| compound | system | functional | remark | Sn 3d5/2 core-level binding energy (CLBE, from the surface's pre-adsorption vacuum level, aligned to one measured peak) [eV] |
|---|---|---|---|---|
| bare SnO2 rutile (110) surface | surface Sn atom (bonded to 5 O, and to F of the adsorbate; 1.4 Å below the adsorbate-free surface's top heavy atom) beside reacted MoF6 (split into F5Mo (on O and Sn) and F (on Sn)), coverage 0.78 per nm² | PBEsol ΔSCF on r2SCAN+rVV10 geometries | its lab check passed, but had no case like this; its calibration, in a metal, may not carry over; other products may be lower | 492.67 |